First-principles data

cubic ruthenium metal (Fm-3m, No. 225), under uniaxial compression along [100], all other stress components relaxed | r2SCAN meta-GGA (remark: run without spin, though a magnetic state lies lower at the highest stress) | strain energy (at 0.8% compressive strain): 1.0 meV/atom | strain energy (at 2% compressive strain): 5.9 meV/atom | strain energy (at 4% compressive strain): 24.3 meV/atom | strain energy (at 6% compressive strain): 57.6 meV/atom | strain energy (at 8% compressive strain): 107.3 meV/atom